[r2SCAN] η-carbide-type W3Co3N: ρ = 14.82 g/cc, energy relative to competing phases = 81 meV atom⁻¹, cohesive energy = 6.18 eV per atom, density of states at the Fermi level = 0.58 per eV per atom
[r2SCAN+U] Zn2V3O8 in P63mc: ρ = 4.99 g/cc, energy relative to competing phases = 35 meV atom⁻¹